Calculated properties

the gas-phase dissociative ionization e⁻ + MgCp(iPr) → Mg(iPr) + Cp⁺ + 2 e⁻ | CCSD(T)//ωB97X-D3(BJ) (remark: not checked against measurements) | thermodynamic energy threshold E_thr at 0 K: 12.07 eV
gas-phase dissociative ionization e⁻ + SiPhF3 → SiF3⁺ + Ph + 2 e⁻ | CCSD(T)//ωB97X-D3(BJ) (remark: not checked against measurements) | thermodynamic energy threshold E_thr at 0 K: 13.82 eV
gas-phase dissociative ionization e⁻ + MgCl(SMe) → MgCl + SMe⁺ (rearranged) + 2 e⁻ | ωB97M-V//ωB97X-D3(BJ) (remark: not checked against measurements) | thermodynamic energy threshold E_thr at 0 K: 11.08 eV
gas-phase dissociative ionization e⁻ + Pt(CO)2(NCMe) → Pt(CO)2 + MeCN⁺ + 2 e⁻, NCMe: acetonitrile | r2SCAN-D4//ωB97X-D3(BJ) (remark: not checked against measurements) | thermodynamic energy threshold E_thr at 0 K: 12.32 eV
gas-phase dissociative ionization e⁻ + Cu(nacnac)(C2H4) → Cu(nacnac) + C2H4⁺ + 2 e⁻, nacnac: N,N'-dimethyl-2,4-pentanediiminato | ωB97M-V//ωB97X-D3(BJ) (remark: not checked against measurements) | thermodynamic energy threshold E_thr at 0 K: 11.52 eV
gas-phase DEA pathway from MgH(NiPr2) to the fragment anion NiPr2⁻ and its neutral counterpart MgH | CCSD(T)//ωB97X-D3(BJ) (remark: not checked against measurements) | thermodynamic energy threshold E_thr at 0 K: 2.40 eV
the gas-phase dissociative electron attachment e⁻ + LaCp2Br → LaCpBr + Cp⁻ | B2GP-PLYP-D3(BJ)//ωB97X-D3(BJ) (remark: not checked against measurements) | thermodynamic energy threshold E_thr at 0 K: 2.77 eV
gas-phase dissociative ionization e⁻ + WCl5(OtBu) → WCl4(OtBu) + Cl⁺ + 2 e⁻ | PBE0-D3(BJ)//ωB97X-D3(BJ) (remark: not checked against measurements) | thermodynamic energy threshold E_thr at 0 K: 15.32 eV